optB88-vdW//r2SCAN+rVV10 predicts that the reaction HfCp(NMe2)3 → Hf(C5H5)(NMe2)2* + NMe2* (HfCp(NMe2)3 = (cyclopentadienyl)tris(dimethylamido)hafnium) at a full inhibitor layer of benzenethiol (bound by PhSH → C6H5* + S* + ½ H2; 2.0 per nm²) on bare W(110) (1.48 nm² cell) (remark: not checked against measurements; the inhibitors move aside, over an unknown barrier) has a ΔE‡ relative to the separated reactants of 1.40 eV, an activation barrier from the adsorbed state of 2.56 eV, a change in transition-state energy due to the inhibitor (inhibited − uninhibited, most favorable site on each) of 3.63 eV and a reaction energy to the adsorbed products, relative to the separated reactants of 0.66 eV. r2SCAN+rVV10 predicts that the reaction Si-O + HCl → Si-Cl + H-O of one molecule with one Si-O bond in a-SiO2 (one site picked for a low-lying product, d(Si–O) = 1.63 Å, ∠Si–O–Si = 143°, attacked Si bound to 4 O, leaving O to 2 Si) (remark: not checked against measurements; a learned potential made the glass) has a pre-reactive complex energy relative to the separated reactants (free molecule and empty glass) of -0.47 eV. r²SCAN gives a Zn atom (bonded to 6 O at 2.02 to 2.33 Å) in amorphous InGaZnO_x (In/Ga/Zn molar ratio 1/3/2) (defect-free, melt-quenched sample 2) (remark: such values missed their lab check; a learned potential made the glass) a nuclear quadrupole coupling constant C_Q of ⁶⁷Zn of 11.1 MHz and an EFG asymmetry parameter η of 0.42. transition-state theory on rev-vdW-DF2//r2SCAN+rVV10 predicts that the reaction [C2H5O]* + MoCl5 → Cl* + [C2H5O]MoCl4 at a full inhibitor layer of ethanol (bound by EtOH + OH* → C2H5O* + H2O; 5.4 per nm²), less one molecule per cell, on a-Al2O3 (7.2 OH/nm²) (lateral cell area 1.11 nm², under 10 Pa of gas) (remark: not checked against measurements; no saddle was found; one patch of a glass that a learned potential made; the products lie above the transition state; the slab has a lower form; with estimated vibrations) has a log10 of the reaction probability per surface collision at 400 °C of -1.8.